DFT results

Q: What does LDA on r2SCAN geometries give for the extrinsic stacking fault on (111) in GaN (gallium nitride) [F-43m, no. 216] (remark: not checked against measurements)?
A: The fault energy is -46.0 mJ/m².

Task: estimate the PBE0-D3(BJ)/SMD//B3LYP-D4 with no outer waters result for the aqueous conversion of [Co(C5H8NO2)(H2O)4]⁺ (octahedral, quartet, ligand bound by 1 amine N and 1 carboxyl O) to [Co(C5H8NO2)(H2O)3]⁺ (trigonal bipyramidal, quartet, ligand bound by 1 amine N and 1 carboxyl O) (balanced by liquid water; ligand, in any protonation state: L-prolinate) (remark: not checked against measurements).
Answer: standard Gibbs energy change at 25 °C 12.6 kJ/mol